First-principles data

Cs2BaHg2S4 (C2/m) / r2SCAN meta-GGA (remark: doubtful) / harmonic mean of the directional hole effective masses: 0.860 m_e
TlNbOBr4 (C2) / rVV10 / average electron effective mass: 0.87 m_e
TiNiP (Pnma), (001) facet, d_slab = 3.4 Å / r2SCAN meta-GGA / nearest-neighbor distance averaged over all atoms: 2.271 Å / distance between the top and bottom atomic planes of the slab: 2.021 Å / minimum interatomic distance: 2.141 Å
ScTiPt (P-62m) / r2SCAN meta-GGA / electronic density of states near the Fermi level (within about 0.4 eV): 0.791 states/eV per atom
VNi2Ga (I4/mmm) / DFT (PBEsol) / enthalpy of formation: -0.32 eV atom⁻¹
RhSn4 (P4/nbm), (100) facet, d_slab = 12.6 Å / HSE12 (remark: doubtful: it includes the strain energy of another functional's geometry) / surface energy σ: 1.00 J m⁻²
NiAs-type aluminium phosphide, Nb_{Al} defect, substituted fraction x = 1/24 / r2SCAN meta-GGA / unit-cell parameter a: 3.597 Å / lattice parameter c: 5.744 Å / mean dopant-site bond length (CN = 6): 2.556 Å / relative change in mean atomic volume: 0.623 %
magnesium bismuthide (Mg3Bi2) (R-3c), (0001) facet, d_slab = 8.6 Å / DFT (PBEsol) / calculated band gap: 0.81 eV [observed: Mg3Bi2 (amorphous): band gap 0.15 eV (film)]
Au4Cu (I4/mmm), neutral Au vacancy (next to 8 Au and 4 Cu), 25-atom cell / HSE06 hybrid DFT / electronic density of states near the Fermi level (within about 0.4 eV): 0.222 states/eV per atom
YNiAl4Ge2 (R-3m), (11-20) facet, d_slab = 10.2 Å / DFT (PBEsol) / surface energy σ: 1.41 J m⁻²
Ti5ZnSb2 (I4/mcm) / HSE06 hybrid DFT / calculated band gap: 0.00 eV
Zr3RhGa5 (P31m), neutral Va_{Zr} defect, 27 atoms/cell / r2SCAN+SOC / electronic density of states near the Fermi level (within about 0.4 eV): 0.326 states/eV per atom
gallium antimonide (GaSb) (P42/mnm), (001) facet, d_slab = 8.7 Å / HSE06 hybrid DFT / electron affinity χ: 3.93 eV [observed: GaSb (cubic, F-43m): electron affinity 4.06 eV (300 K)]
YPd3Au4 (I4/mmm) / HSE06 hybrid DFT (remark: doubtful: it includes the strain energy of another functional's geometry) / enthalpy of formation: -0.50 eV atom⁻¹
LiLa3Ti4O12 (Cm), neutral Va_{O} defect (site 8 of 8), 40-atom supercell, elemental reference states / HSE06 hybrid DFT (remark: doubtful: it includes the strain energy of another functional's geometry) / formation enthalpy: 6.43 eV
MnPtCu2 (I4/mmm) / DFT (PBEsol) / electronic density of states near the Fermi level (within about 0.4 eV): 0.423 states/eV per atom / spin polarization near the Fermi level: -8.88 % / largest single-site spin moment (m_max): 3.663 μ_B
FePdSb4 (P21/c) / DFT (PBEsol) / frequency of the lowest Γ-point optical mode (negative values denote imaginary frequencies): 54.52 cm⁻¹
YSc4 (I4/mmm) / PET-OMAD-S (machine-learned potential) (remark: without LO-TO splitting) / highest-frequency Γ mode without LO–TO splitting: 191 cm⁻¹
SrCu2B2O6 (I4/mcm), Al_{B} defect, substituted fraction x = 1/8 / PBEsol+DMFT (remark: not the ground state) / maximum long-time d-shell magnetic moment in the paramagnetic phase: 0.850 μ_B / largest equal-time local magnetic moment of any d shell: 0.939 μ_B
AgCu9 (Cmmm), (100) facet, d_slab = 7.3 Å / r2SCAN+SOC (remark: doubtful: it includes the strain energy of another functional's geometry) / surface energy σ: 1.60 J m⁻²
BaSrCrO4 (P21/m), (010) facet, d_slab = 11.5 Å / HSE06 hybrid DFT / IP: 4.79 eV
Zn2GaPN4 (I-4), (100) facet, d_slab = 8.9 Å / r2SCAN meta-GGA / electron affinity χ: 5.35 eV
FeCo5 (P4/mmm), (110) facet, d_slab = 3.5 Å / DFT (PBEsol) / electronic density of states near the Fermi level (within about 0.2 eV): 1.288 states/eV per atom / spin polarization near the Fermi level: -72.40 % / largest single-site spin moment (m_max): 2.891 μ_B
Fr4ZnP2 (R-3m), neutral Va_{Fr} defect (6-fold site), 28-atom supercell, elemental reference states / PET-MAD-S 1.6 (machine-learned potential) / formation enthalpy: 0.46 eV